We ran HISS on a germanium vacancy (V_Ge) near the interface of SiO2 with (110)-oriented Si0.75Ge0.25 biaxially strained to match silicon (2.9 Å from interface 1 on the Si0.75Ge0.25 side, at a site with 1 Ge and 3 Si nearest neighbours) (remark: one site in one model; one charge is only metastable; the defect moves or rebonds away from this site; a nearby site is lower; a lower state of another sort isn't counted; not converged with the cell's size; the same calculation in HSE06 missed its lab check) and found that its thermodynamic charge-state transition energy (+2/+1) from the valence band top of Si0.75Ge0.25 is -0.01 eV.